Computed values

| Formula | Theory | Result |
|---|---|---|
| Mo Σ5(310) GB with interstitial N (site 1), interstitial O (site 2) and substitutional C (compressed site) | r2SCAN (our DFT code, on a learned potential's structure, mesh ang: 32) | grain boundary segregation energy per defect -1.79 eV |
| O2 on Pt(111) with 3/8 ML of preadsorbed O away from the pair | the mean of r2SCAN and BEEF-vdW | energy barrier for O2 dissociation 0.59 eV; energy change on dissociative chemisorption of O2 -0.33 eV; surface work function φ prior to O2 adsorption 6.08 eV |
| oxygen on the (111) face of palladium after a 10-langmuir dose of O2 at 450 K | kinetic Monte Carlo on the mean of r2SCAN and BEEF-vdW | oxygen coverage 0.04 ML |
| sulfur diffusing across site 12 along the 136° Si³⁺-O-Si⁴⁺ bridge at the SiO2/Si(110) interface (model C) | PET-MAD (a learned potential) | formation energy referenced to the atom in crystalline Si 3.58 eV |
| Se-doped a-Ti0.50Si0.50/Si contact (wide-cell sample 7, dopant on Si site 8 in plane 4, with 4 Si neighbors) | r²SCAN | change in volume relative to the undoped structure 3.30 Å³; E_res after dopant removal 0.0034 eV; magnitude of the volume change remaining once the dopant is removed 0.13 Å³ |
| a Σ5(210) grain boundary in Ir with Si in hole 1 | HSE06 (our DFT code, on a learned potential's structure, mesh ang: 24) | grain boundary segregation energy per defect -1.53 eV |
| silicon contacted by amorphous Co0.50Si0.50 (sample 1) with As in place of Si at site 1 of plane 4 (4 neighboring Si atoms) | HSE06 + spin-orbit coupling | energy of segregation from the bulk -0.84 eV; ΔSBH for electrons -0.650 eV |
| Ru(20-23) GB with O_i at site 1 and O_i at site 2 | r²SCAN | excess volume 0.671 angstrom; specific resistance AR 1.028 fΩ m² |
| Cl-decorated W Σ9(114) grain boundary (GB variant 2, interstitial site 2 plus the roomy substitutional site) | r2SCAN (our DFT code, on a learned potential's structure, coarse mesh, spin orbit: True) | grain boundary segregation energy per defect -2.94 eV |
| P for Si in the film (site 2, with 2 Ti and 4 Si as neighbours) at a contact of amorphous Ti0.50Si0.50 on Si, sample 8 | r2SCAN (our DFT code, on VASP's structure, k points: 4) | energy of segregation from the bulk -0.66 eV; ΔSBH for electrons 0.07 eV |
| chemisorbed O on 1 ML Ir/Ru(0001) | the mean of r2SCAN and BEEF-vdW | O chemisorption energy at 1/4 ML -1.41 eV; differential E_ad of O (θ from 1/4 to 1/2 ML) -0.99 eV; differential O chemisorption energy (1/2 → 1 ML) 0.16 eV; energy change ΔE for reversing the order of the top two layers beneath an oxygen adlayer -0.31 eV atom⁻¹ |
| As substituting for Si in atomic layer 2 (site 3, coordinated by 1 Ti, 2 Ge and 2 Si) in sample 2 of an amorphous Ti0.62(Si,Ge)0.38 contact on Si0.5Ge0.5 | r2SCAN (VASP, unrelaxed, k points: 2) | energy of segregation from the bulk -0.55 eV; ΔSBH for electrons -0.226 eV |